crystal, space group, system, method, remark, result
CuF₃, No. 167, -, DFT (LDA), -, density 4.64 g/cm3
CsCu₄Se₃, No. 123, -, "r²SCAN+rVV10, from the optical spectrum", -, "ωp,intra 2.17 eV"
GeNCl, No. 59, -, r²SCAN+D4, -, static relative permittivity 15
Mg2Ti2CO3, R-3m, -, DFT-r2SCAN, -, E_form -2.5 eV/atom
LiCaOsH₆, No. 119, -, DFT-r2SCAN, the magnetic order is undecided, net spin moment 0.0 Bohr magnetons per atom
LaRu₂Si₂, No. 129, -, DFT-r2SCAN, -, density 7.49 g/cm3; cohesive energy (E_coh) 5.95 eV/atom; electronic density of states at the Fermi level N(EF) 0.567 per eV per atom
K₃Cu₃P₂, No. 166, -, DFT-HSE06, -, theoretical Eg^dir 2.09 eV
Cu2NiMnO6, R3, -, DFT-HSE06, -, theoretical Eg^dir 2.30 eV; density 5.99 g/cm3
KSbTeO₆, No. 149, temperature: 300, Boltzmann equation in r²SCAN, -, "isotropic average of the lattice thermal conductivity tensor at 300 K (Boltzmann transport, r2SCAN meta-GGA) 8.30 W/(m K)"
Li₃CaHg₂, No. 191, -, DFT-PBEsol, -, net spin moment 0.0 Bohr magnetons per atom
CsAuP, No. 64, -, HSE06 with spin-orbit coupling, -, "ΔEg (smallest vertical gap minus band gap, HSE06 with SOC) 0.53 eV; HSE06 energy gap without minus with spin-orbit interaction 0.05 eV"
YSbO₄, No. 13, -, DFT-HSE06, -, theoretical electronic band gap 4.6 eV